Calculated properties

[PBEsol] MgIn2Se2Te2 [#5] (remark: doubtful): mean electronic relative permittivity = 8.250, long-wavelength refractive index (mean over directions) = 2.872
[PBEsol] Fr4Na4TeSe3 [I4mm]: mean electronic relative permittivity = 4.670, long-wavelength refractive index (mean over directions) = 2.161, birefringence (extraordinary less ordinary index) = -0.011